With MACE-MPA-0 (machine-learned potential), we obtain for Ba₂CdS₃ (Immm, no. 71) (remark: without LO-TO splitting) a maximum zone-center phonon frequency (no LO-TO splitting) of 232 1/cm.

Calculations on Lu₂C₃N₆ (R32, no. 155) (+2.25% biaxial strain in the (10-10) plane) with DFT (PBEsol) yield a lowest q = 0 optical phonon frequency ν_opt (minus sign if imaginary) of 93.52 1/cm, an average high-frequency dielectric constant of 4.000 and a n∞ (orientational average) of 2.000.

With DFT (r2SCAN), we obtain for roquesite (CuInS₂) a lowest q = 0 optical phonon frequency ν_opt (minus sign if imaginary) of 71.98 1/cm, a lattice thermal conductivity (κxx + κyy + κzz)/3 at 300 K of 9.171 W m⁻¹ K⁻¹, a κ_lat ⊥ c at 300 K of 9.038 W m⁻¹ K⁻¹, a lattice thermal conductivity in the c direction at 300 K of 9.436 W m⁻¹ K⁻¹ and a κl,avg (300 K, no isotope scattering) of 9.207 W m⁻¹ K⁻¹. As measured, it has a thermal conductivity of 3.7 W/(m K) (chalcopyrite).

With DFT (PBEsol), we obtain for KCa2InBr6 (R3) a theoretical bandgap energy of 3.4 eV.

Calculations on Ba₂BeN₂ (I4/mmm, no. 139) (+1.5% uniaxial strain along [100]) with DFT (PBEsol) yield a theoretical min. direct gap of 0.758 eV.

With HSEsol, we obtain for MoNb₂Ru₃ (P4/mmm, no. 123) a density of states within about 0.2 eV of the Fermi energy of 0.949 states/eV per atom.

With DFT (r2SCAN), we obtain for HgBe₄Se₄Te (Imm2, no. 44) a mean atomic volume of 20 Å³/atom.

With HSE06+D3(BJ), we obtain for I8Br3Cl (P1) a bulk elastic modulus of 10 GPa.